Al31Bi (Pm-3m), (221) surface by r²SCAN -> surface energy 0.89 J/m²
HfSnO4 (Cmmm) by r2SCAN+rVV10 -> density 8.15 g/cm³, energy above competing phases 33 meV/atom, cohesive energy 6.47 eV/atom
Be7FeAl8Si8N24 (P1) by r²SCAN -> density 3.37 g/cm³, energy above competing phases 59 meV/atom, cohesive energy 5.79 eV/atom
PdSnSe2(11-1) surface (C2/m) by r2SCAN+rVV10 (remark: perhaps lowered by a distortion) -> surface energy 0.25 J/m²